Simulation summary

We ran RPBE + transition-state theory with a kT/h prefactor on a Si dangling bond back-bonded to three C atoms near the interface of SiO2 on the polar (0001) and (000-1) faces of 4H-SiC (0.8 Å into the 4H-SiC from interface 1, the Si face, (0001), of 4H-SiC against SiO2, total charge 0, reaction: Si• + HCl → Si-Cl + H) (remark: one path at one site in one model; the released atom ends up bonded, not free; the reactants have a lower arrangement; not checked against measurements) and found that its log10 of the zero-point-corrected forward rate per second (at 125 °C) is -3.5 and its log10 of the zero-point-corrected forward rate per second (at 400 °C) is 3.4.